Formula, Symmetry, Case, Functional, (0/−) CTL above the VBM [eV], (0/−) CTL below the CBM [eV]
Cu₂MgSiSe₂S₂, "Fmm2, #42", Li_Mg center, HSE06, 0.14, 2.27